Simulation summary

1. α-cristobalite SiO2(101) with a single-silanol surface concentration of 4.9 × 10¹⁴ cm⁻², reaction O-AlMeCl* + OH → O-AlCl(CH2)* + H2O (hydrogen abstraction by a radical; following O-H* + AlMe2Cl → O-AlMeCl* + CH4; the grafted Al is bonded to one O and one OH of the surface), slab area 1.63 nm² per cell: r2SCAN+rVV10 ΔZPVE from isolated reactants to isolated products 0.00 eV
2. bare Si(001)-2×1 surface, reaction PH2C(CH3)3(g) → PHC(CH3)3* + H* (dissociative adsorption) at facing atoms of two dimer rows (bare Si and bare Si), periodic surface cell, 2.36 nm²: r2SCAN+rVV10 (remark: a state with two lone dangling bonds may have a lower, spin-polarized form) ZPE(product) − ZPE(separated reactants) 0.01 eV
3. bare (1-102) surface of α-Al2O3, etch step PF3(g) → F (on 1 Al) + PF2 (on 2 Al and 1 O) (PF3 breaking its P-F bond), supercell cross-section 1.22 nm²: r2SCAN+rVV10 ZPE correction to ΔE_rxn (product relative to separated reactants) 0.01 eV
4. InGaZnO4 with an amorphous structure, reaction In-O + HBr → In-Br + H-O of one molecule with one In-O bond, one typical site with d(In–O) = 2.19 Å, CN(attacked In) = 6 O, CN(leaving O) = 4 In, ∠In–O–In = 108°, 112° and 139° to this bond: r2SCAN+rVV10 (remark: a learned potential made the glass; other bonds change too; the molecule falls apart with no barrier; the attacked bond doesn't fully break) ZPE correction to ΔE_rxn (relative to the separated gas molecule and glass) 0.17 eV
5. diamond(100)-(2×1), with one H on each dimer atom, etch step (*C)2(*CH)CH + Cl2(g) → (*C)2CHCl + *CHCl (Cl2 breaking the C-C dimer bond), 1.01 nm² cell: r2SCAN+rVV10 ZPVE correction to ΔE_rxn (product relative to separated reactants) 0.12 eV
6. Ge(111), with one H on each top Ge atom, etch step (*Ge)SiH(OH)2 → *GeH + Si(OH)2(g) (Si(OH)2 leaving), 1.25 nm² cell: r2SCAN+rVV10 zero-point contribution to the reaction energy, to separated products -0.08 eV
7. Si0.5Ge0.5(100)-(2×1), with one Cl on each dimer atom, etch step (*Ge)2SiCl2 + Cl(g) → (*Ge)SiCl3 + *Ge• (Cl• breaking the Si-Ge back bond, from the Si side; once the site has reacted with 1 Cl2), at a site where one Si atom starts bonded to Cl at 2.03, Cl at 2.09, Ge at 2.37, Ge at 2.43 Å, 1.22 nm² cell: r2SCAN+rVV10 (remark: includes the strain of a crowded layer; one random arrangement of the alloy; the path was followed in a higher electronic state; without the halogen atom's spin-orbit coupling) ZPVE correction to ΔE_rxn (product relative to separated reactants) 0.04 eV
8. GaAs(110) with one OH on each top Ga and one H on each top As, etch step *Ga + *AsH + HF(g) + NH3(g) → *Ga-F + *AsH-H + NH3(g) (HF splitting its H-F bond over Ga and AsH, with NH3 as the proton's relay), 1.35 nm^2 surface supercell: r2SCAN+rVV10 (remark: other bonds change too; the surface is metastable, as it has a lower form) reaction ZPE change, ΔZPE_rxn (separated products minus separated reactants) 0.00 eV
9. clean Ge(001)-2×1, reaction GeH4(g) → GeH3* + H* (dissociative adsorption; GeH3 goes to the B atom and H to the Ge atom) at the two atoms of one dimer (bare Ge and bare B), 2.56 nm² cell: r2SCAN+rVV10 (remark: one fragment hasn't reached its own site; other bonds change too) ZPE(product) − ZPE(separated reactants) 0.01 eV
10. amorphous Si2N2O with NH2, OH and NH surface densities of 1.7, 3.4 and 3.4 nm⁻², respectively, etch step (*NH)2(*O)SiF + HCl(g) → (*NH)(*O)SiClF + *NH2 (HCl breaking the Si-N back bond), starting coordination of the Si site: 1 F at 1.59 Å + 1 O at 1.64 Å + 2 N at 1.69, 1.71 Å, scissile bond 1.71 Å, A_cell = 1.18 nm²: r2SCAN+rVV10 (remark: its edge-sharing tetrahedra may be unusually reactive; one patch of a glass that a learned potential made; one site of one small amorphous model; the surface is metastable, as it has a lower form) ZPE correction to ΔE_rxn (product relative to separated reactants) 0.14 eV
11. clean (110) surface of InP, etch step SF4(g) → 2 F (each on 1 In) + SF2 (on 1 P) (SF4 breaking its S-F bond), 1.47 nm^2 surface supercell: r2SCAN+rVV10 ZPVE correction to ΔE_rxn (product relative to separated reactants) -0.04 eV
12. Nb(110) surface, no adsorbates or surface termination groups, reaction TiCl4 → TiCl3* + Cl* (dissociative adsorption), periodic surface cell, 1.23 nm²: r2SCAN+rVV10 (remark: a structure isn't fully relaxed) ZPE(product) − ZPE(separated reactants) 0.02 eV
13. ZnSnO3 with an amorphous structure, reaction Zn-O + HCl → Zn-Cl + H-O of one molecule with one Zn-O bond, for cleavage of one typical 2.1 Å bond between the Zn under attack (bound to 6 O) and the departing O (bound to 3 Zn and 1 Sn, at 89°, 107° and 148° to that bond): r2SCAN+rVV10 (remark: a learned potential made the glass; other bonds change too; the molecule falls apart with no barrier; the energy may include a settling of the glass) ZPE correction to ΔE_rxn (relative to the separated gas molecule and glass) 0.18 eV
14. hydroxylated (010) surface of β-Ga2O3 with terminal and bridging OH densities of 5.8 and 5.8 nm⁻², respectively, reaction O-H* + In(acac)3 → O-In(acac)2* + Hacac (first ligand exchange), periodic surface cell, 1.37 nm²: r2SCAN+rVV10 difference in zero-point energy between the separated products and the separated reactants (products minus reactants) -0.01 eV